When HfNi2Sn (Fm-3m) is measured, the band gap is 0 eV (Heusler, a metal, no gap). Calculations on full-Heusler HfNi2Sn with N12 yield a theoretical band gap of 0.00 eV.

Calculations on BaGe2Te3 [#164] with r²SCAN yield a volume of 32.1 Å³/atom.

Calculations on Mn2Al [I4/mmm] (+1% biaxial strain in the (110) plane) with HSE06 yield a volume of 11.3 Å³/atom.

With PBEsol, we obtain for CsSbCl6 [#166] a volume of 32.6 Å³/atom.

Calculations on CaInI3 [#63] with SevenNet-l3i5 (machine-learned potential) (remark: doubtful: it includes the strain energy of another functional's geometry) yield an energy of formation of -1.26 eV/atom.

With PBEsol, we obtain for CsGeBiI6 [#162] a mean electron mass of 0.83 m_e.

With mBEEF, we obtain for Sn4S3Te [#38] (remark: doubtful: so small a gap may close between the k-points) a theoretical band gap of 0.04 eV.

Calculations on Y2CoPt [#123] (constrained to the Y2CoNi lattice) with LDA (VWN) yield a net moment of 0.07 μB/atom.

With PBEsol, we obtain for TiTa4Fe5 [P4/mmm] (+1.2% biaxial strain in the (001) plane) a theoretical band gap of 0.00 eV.

Calculations on Fe2Pt3Ni2 [#8] (-3% biaxial strain in (010), no Poisson relaxation) with PBEsol yield a mean distance to the nearest neighbour of 2.475 Å, a shortest distance from Fe to its first shell of neighbours of 2.392 Å and a longest distance from Fe to its first shell of neighbours of 2.706 Å.

Calculations on Ag2Cu4Pt [#44] with PET-OMAD-S (machine-learned potential) yield a bulk modulus of 153 GPa.

With r²SCAN, we obtain for Ti2MoRuN4 [#187] a volume of 9.9 Å³/atom.

With OFR2, we obtain for Hg2PbBi5 [#8] a density of states within about 0.2 eV of the Fermi level of 0.490 states/eV per atom.

Calculations on TmMn2Sn2 [I4/mmm] with HSE06 (remark: doubtful: it relaxed to a cell whose proportions differ from the given one's by over 8%) yield a net moment of 1.94 μB/atom.

Calculations on Ba3In2O6 [I4/mmm] (-0.75% uniaxial strain along [100]) with PET-OMAD-S (machine-learned potential) yield an energy relative to the unstrained cell of 0.191 meV/atom and a uniaxial stress, positive in tension of -0.487 GPa.

Calculations on Zr4NiPt3Ge4 [#6] with PBEsol yield a reflectance at 589 nm of 50.14 %, a refractive index at 589 nm of 3.925, an extinction coefficient at 589 nm of 2.689, a refractive index at 193 nm of 1.950 and an extinction coefficient at 193 nm of 2.286.